First-principles data

We ran r²SCAN+SOC on Zr3TaTe8 [R-3m] and found that its electronic density of states near the Fermi level (within about 0.4 eV) is 0.415 states/eV per atom.
We ran DFT (PBEsol) on ZrTi2N4 [Cmcm] and found that its electronic density of states near the Fermi level (within about 0.4 eV) is 0.104 states/eV per atom.
We ran DFT-LDA on a Sb_i^{0} center in CoZnSb [F-43m] (24-atom cell) and found that its electronic density of states near the Fermi level (within about 0.4 eV) is 0.634 states/eV per atom.
When a Va_Ru^{0} center (site 1 of 3) in Sc4Ru3Pd [P4/mmm] (32-atom cell) is calculated with HSE06 hybrid DFT, the electronic density of states near the Fermi level (within about 0.4 eV) is 0.417 states/eV per atom.
When a Va_C^{0} center in GeSi6C [Pmm2] (32-atom cell) is calculated with r2SCAN meta-GGA, the electronic density of states near the Fermi level (within about 0.4 eV) is 0.155 states/eV per atom.
We ran r²SCAN+rVV10 on Ti5FeN6 [C2/m] (remark: not the ground state) and found that its electronic density of states near the Fermi level (within about 0.4 eV) is 0.385 states/eV per atom, its spin polarisation near the Fermi level is -13.06 % and its maximum site-projected spin moment is 3.394 μB.
When a Cd_Au center (site 1 of 2) in Au4Ag3Bi [Pmma] (1 in 16) is calculated with r2SCAN meta-GGA, the electronic density of states near the Fermi level (within about 0.4 eV) is 0.271 states/eV per atom.
We ran SCAN on Sc2ZrGaN [P4/mmm] and found that its electronic density of states near the Fermi level (within about 0.4 eV) is 0.501 states/eV per atom.
When a Mo_Ti center in B2 TiCo (1 in 16) is calculated with r2SCAN meta-GGA, the electronic density of states near the Fermi level (within about 0.4 eV) is 0.603 states/eV per atom, the spin polarisation near the Fermi level is 60.40 %, the total spin moment m_s of the cell is 16.03 μB and the maximum site-projected spin moment is 1.467 μB.
When a Va_Fe^{0} center (site 1 of 4) in Fe13Co3 [P4/mmm] (32-atom cell) is calculated with r2SCAN meta-GGA, the electronic density of states near the Fermi level (within about 0.4 eV) is 0.552 states/eV per atom, the spin polarisation near the Fermi level is -51.42 % and the maximum site-projected spin moment is 2.957 μB.
When URh2Si2 [Fmmm] is calculated with SOGGA, the electronic density of states near the Fermi level (within about 0.4 eV) is 1.493 states/eV per atom and the maximum site-projected spin moment is 1.676 μB. Experimentally, URh2Si2 (ThCr2Si2 type, I4/mmm) has an ordered moment of 2 μB (for U).
When a Va_Ba^{0} center in BaCaZn2Ga2 [P-3m1] (24-atom cell) is calculated with DFT (PBEsol), the electronic density of states near the Fermi level (within about 0.4 eV) is 0.528 states/eV per atom.